{"formula": "HfRu2Si2 (hafnium ruthenium silicide)", "sg": "I4/mmm", "case": "(001) face", "xc": "DFT-r2SCAN", "remark": "on (001), next to Hf and Si", "barrier to splitting adsorbed H2 in r2SCAN [eV]": 0.25, "transition-state energy for splitting H2 in r2SCAN [eV]": -0.07, "energy of H2's fragments side by side in r2SCAN [eV]": -0.38}
{"formula": "Fe3CoRh4 intermetallic", "sg": "Im-3m", "xc": "DFT-r2SCAN", "calculated band gap [eV]": 0.0}
{"formula": "HfGeO4", "sg": "I41/a", "xc": "G0W0 with the Bethe-Salpeter equation (from r²SCAN)", "remark": "estimated for the indirect exciton, with the direct one at 6.42 eV", "calculated optical gap by G0W0 and the Bethe-Salpeter equation [eV]": 6.30}
{"formula": "CuHf4S4Se4", "sg": "F-43m", "xc": "DFT-r2SCAN", "net magnetic moment [μB/atom]": 0.0}
{"formula": "Rb4Mo14N21 (rubidium molybdenum nitride)", "sg": "P-6", "xc": "DFT-PBEsol", "volume [Å³/atom]": 13}
{"formula": "RbNaSnGeO5", "sg": "P21/c", "case": "(001) surface", "xc": "DFT-r2SCAN", "ionization energy [eV]": 4.5}
{"formula": "Cu2NiGe (copper nickel germanide)", "sg": "P-3m1", "case": "(10-11) face", "xc": "DFT-r2SCAN", "work function [eV]": 4.6}
{"formula": "ordered Cs0.5Rb0.5Sc2Hf3N6", "sg": "P2/m", "xc": "DFT-r2SCAN", "formation energy [eV/atom]": -1.8}
{"formula": "AlIn2Mg3P3Se3", "sg": "Pmn21", "case": "carriers: holes", "xc": "DFT-HSE06", "hole mass in HSE06, in the lightest direction [mₑ]": 0.20, "assured density-of-states mass of the holes in HSE06 [mₑ]": 1.28, "complexity factor of the holes in HSE06": 5.1, "assured complexity factor of the holes in HSE06": 4.3, "least vertical distance from the holes' band to the next, near its edge, in HSE06 [eV]": 0.14}
{"formula": "GeO5PbW", "sg": "C2/m", "xc": "DFT-r2SCAN", "density [g/cm³]": 6.42, "cohesive energy [eV/atom]": 5.37}
{"formula": "La3GaN (lanthanum gallium nitride)", "sg": "Cmcm", "xc": "DFT-r2SCAN", "formation energy [eV/atom]": -0.9}
{"formula": "SbSeCl", "sg": "P-3", "case": "no spin", "xc": "r²SCAN+D4", "formation energy [eV/atom]": -0.6}
{"formula": "Sr2MnTiO6", "sg": "P4/mbm", "case": "neutral O vacancy, O-rich", "xc": "DFT-r2SCAN", "formation energy [eV]": 1.8}
{"formula": "Al28SnC20 (aluminum tin carbide)", "sg": "R-3", "xc": "DFT-r2SCAN", "formation energy [eV/atom]": -0.1}
{"formula": "Au12As (gold arsenide)", "sg": "R-3", "xc": "DFT-r2SCAN", "net magnetic moment [μB/atom]": 0.0}
{"formula": "Y16Ni15HfO56 (yttrium nickel hafnium oxide)", "sg": "R-3m", "xc": "r²SCAN+U", "net magnetic moment [μB/atom]": 0.0}